Simulation summary

## Zn3S2Te [#156]
DFT (PBEsol) results
remark: doubtful: it includes the strain energy of another functional's geometry
formation energy per atom: -0.62 eV/atom

## Ag3Au3GaSb [R3m]
DFT (LDA) results
remark: doubtful: it includes the strain energy of another functional's geometry
formation energy per atom: 0.06 eV/atom

## Pb2SSe [#12]
revPBE results
formation energy per atom: -0.64 eV/atom

## PbSi [#119]
MACE-MPA-0 (machine-learned potential) results
formation energy per atom: 0.56 eV/atom

## GeSnO4 [P63mc]
DFT (r2SCAN) results
formation energy per atom: -1.48 eV/atom

## LuYAl2O6 [P4/mmm]
SevenNet-l3i5 (machine-learned potential) results
formation energy per atom: -3.17 eV/atom

## In2CoSn [#156]
DFT (PBE) results
formation energy per atom: 0.18 eV/atom

## InGaAl2S6 [#146]
SevenNet-l3i5 (machine-learned potential) results
formation energy per atom: -0.75 eV/atom

## NaAgH2O2 [#6]
DFT (PBE) results
remark: doubtful: it includes the strain energy of another functional's geometry
formation energy per atom: -0.82 eV/atom

## InGaAsSb [#156]
PET-OMat-S (machine-learned potential) results
formation energy per atom: -0.15 eV/atom

## K2TlIn [#216]
AM05 results
formation energy per atom: -0.04 eV/atom

## WSSe, 2D sheet
DFT (LDA) results
formation energy per atom: -0.78 eV/atom

## Na6Cl5Br [Cmmm]
SevenNet-l3i5 (machine-learned potential) results
formation energy per atom: -1.81 eV/atom

## TaC [#194], starting from the wurtzite structure
SevenNet-0 (machine-learned potential) results
formation energy per atom: -0.44 eV/atom
experiment: TaC (cubic, Fm-3m): formation enthalpy = -143.1 kJ/mol (298 K)

## In2PSb [#156]
MS2 results
remark: doubtful: it includes the strain energy of another functional's geometry
formation energy per atom: -0.09 eV/atom

## La3Co4Ge4 [#71]
DFT (PBE) results
formation energy per atom: -0.56 eV/atom